r2SCAN predicts that the (010) facet of BeHgS2 (Pmn21, no. 31) (15.3 Å slab) has a VBM depth below vacuum of 5.66 eV.
r2SCAN+SOC predicts that arsenic at the germanium position (site 3 of 3) in ZrCo6Ge6 (Immm, no. 71) (1 in every 12 substituted) has a density of states N(E) averaged over approximately E_F ± 0.4 eV of 0.581 states/eV per atom.
PBEsol predicts that the (10-10) surface of Au2Cu3In (P-62m) (12.7 Å film) has a theoretical band-gap energy of 0.00 eV.
r2SCAN+rVV10 predicts that a neutral iridium vacancy (next to 2 Ir and 10 Ni) in Ir3Ni5 (Cmmm, no. 65) (32-site supercell, μ_Ni at the Ni-rich limit) has an E_f of 1.84 eV.